First-principles data

gas-phase ion-pair formation e⁻ + MoO2(NEt2) → MoO(NEt2)⁺ (rearranged) + O⁻ + e⁻ by ωB97M-V//ωB97X-D3(BJ) (remark: not checked against measurements) → thermodynamic energy threshold E_thr at 0 K 11.66 eV
the gas-phase dissociative electron attachment e⁻ + GeHI3 → GeI3⁻ + H by r2SCAN-D4//ωB97X-D3(BJ) (remark: not checked against measurements) → thermodynamic energy threshold E_thr at 0 K -0.85 eV
the gas-phase dissociative electron attachment e⁻ + TeMe(CF3) → TeMe + CF3⁻ by r2SCAN-D4//ωB97X-D3(BJ) (remark: not checked against measurements) → thermodynamic energy threshold E_thr at 0 K 0.59 eV
gas-phase dissociative ionization e⁻ + AlCl2(SMe) → AlCl2 + SMe⁺ + 2 e⁻ by PBE0-D3(BJ)//ωB97X-D3(BJ) (remark: not checked against measurements) → thermodynamic energy threshold E_thr at 0 K 12.76 eV
gas-phase ion-pair formation e⁻ + AlMe2(OCH2CF3) → AlMe(OCH2CF3)⁺ (rearranged) + CH3⁻ + e⁻ by r2SCAN-D4//ωB97X-D3(BJ) (remark: not checked against measurements) → thermodynamic energy threshold E_thr at 0 K 9.51 eV
reaction SnH₃(g) + e⁻ → SnH₂⁺(g, loosely bound complex) + H⁻(g) + e⁻ by CCSD(T)//ωB97X-D3(BJ) (remark: not checked against measurements) → thermodynamic energy threshold E_thr at 0 K 9.04 eV
electron-attachment-induced cleavage of vapor-phase ReO₂Br into neutral ReO₂ and the atomic bromine anion by PBE0-D3(BJ)//ωB97X-D3(BJ) (remark: not checked against measurements) → thermodynamic energy threshold E_thr at 0 K 0.81 eV
the gas-phase dissociative ionization e⁻ + Ga(NEt2)3 → Ga(NEt2)2⁺ + NEt2 + 2 e⁻ by B2GP-PLYP-D3(BJ)//ωB97X-D3(BJ) (remark: not checked against measurements) → thermodynamic energy threshold E_thr at 0 K 8.79 eV
gas-phase dissociative ionization e⁻ + BH2(tBu) → BH2⁺ + tBu + 2 e⁻ by CCSD(T)//ωB97X-D3(BJ) (remark: not checked against measurements) → thermodynamic energy threshold E_thr at 0 K 12.31 eV
the gas-phase dissociative ionization e⁻ + MoOCl(NEt2) → MoO(NEt2)⁺ (rearranged) + Cl + 2 e⁻ by ωB97M-V//ωB97X-D3(BJ) (remark: not checked against measurements; a ground state's spin is unsure) → thermodynamic energy threshold E_thr at 0 K 11.13 eV
the gas-phase dissociative ionization e⁻ + SiF3(dmp) → SiF2(dmp)⁺ + F + 2 e⁻, dmp: 3-dimethylaminopropyl by PBE0-D3(BJ)//ωB97X-D3(BJ) (remark: not checked against measurements) → thermodynamic energy threshold E_thr at 0 K 11.09 eV
capture of a free electron by vapor-phase AlH₃(PH₃) with dissociation to AlH₃⁻ + PH₃ by r2SCAN-D4//ωB97X-D3(BJ) (remark: not checked against measurements) → thermodynamic energy threshold E_thr at 0 K 0.09 eV
gas-phase dissociative electron attachment e⁻ + Ta(tBu)F4 → TaF4 + tBu⁻ by B2GP-PLYP-D3(BJ)//ωB97X-D3(BJ) (remark: not checked against measurements) → thermodynamic energy threshold E_thr at 0 K 2.89 eV
RuCl₄⁻ formation by electron attachment to gas-phase RuOCl₄ with loss of a neutral oxygen atom by B2GP-PLYP-D3(BJ)//ωB97X-D3(BJ) (remark: not checked against measurements) → thermodynamic energy threshold E_thr at 0 K -0.09 eV
the gas-phase dissociative electron attachment e⁻ + BrCl → Br + Cl⁻ by CCSD(T)//ωB97X-D3(BJ) (remark: not checked against measurements) → thermodynamic energy threshold E_thr at 0 K -1.41 eV
the gas-phase dissociative ionization e⁻ + ZrCl4(PH3) → ZrCl4⁺ + PH3 + 2 e⁻ by r2SCAN-D4//ωB97X-D3(BJ) (remark: not checked against measurements) → thermodynamic energy threshold E_thr at 0 K 11.46 eV
the gas-phase ion-pair formation e⁻ + ScFCl2 → ScCl2⁺ + F⁻ + e⁻ by CCSD(T)//ωB97X-D3(BJ) (remark: not checked against measurements) → thermodynamic energy threshold E_thr at 0 K 10.65 eV
gas-phase dissociative ionization e⁻ + InMe3(NMe3) → InMe2(NMe3)⁺ + CH3 + 2 e⁻ by PBE0-D3(BJ)//ωB97X-D3(BJ) (remark: not checked against measurements) → thermodynamic energy threshold E_thr at 0 K 7.64 eV
the gas-phase dissociative ionization e⁻ + NiCp2 → NiCp⁺ + Cp + 2 e⁻ by B2GP-PLYP-D3(BJ)//ωB97X-D3(BJ) (remark: not checked against measurements) → thermodynamic energy threshold E_thr at 0 K 10.41 eV
gas-phase ion-pair formation e⁻ + GaH(NMe3) → Ga(NMe3)⁺ + H⁻ + e⁻ by B2GP-PLYP-D3(BJ)//ωB97X-D3(BJ) (remark: not checked against measurements) → thermodynamic energy threshold E_thr at 0 K 6.94 eV
gas-phase dissociative ionization e⁻ + GeMe(NH2)2 → Ge(NH2)2⁺ + CH3 + 2 e⁻ by r2SCAN-D4//ωB97X-D3(BJ) (remark: not checked against measurements) → thermodynamic energy threshold E_thr at 0 K 9.51 eV
reaction AsOI₂(g) + e⁻ → AsOI⁺(g) + I(g) + 2e⁻ by PBE0-D3(BJ)//ωB97X-D3(BJ) (remark: not checked against measurements) → thermodynamic energy threshold E_thr at 0 K 10.21 eV
dipolar dissociation (DD) channel e⁻ + CFBr → F⁻ + [CBr]⁺ + e⁻ (gas phase) by PBE0-D3(BJ)//ωB97X-D3(BJ) (remark: not checked against measurements) → thermodynamic energy threshold E_thr at 0 K 10.64 eV
capture of a free electron by vapor-phase HfF₃(OH) with dissociation to HfF₃⁻ + OH by CCSD(T)//ωB97X-D3(BJ) (remark: not checked against measurements) → thermodynamic energy threshold E_thr at 0 K 4.49 eV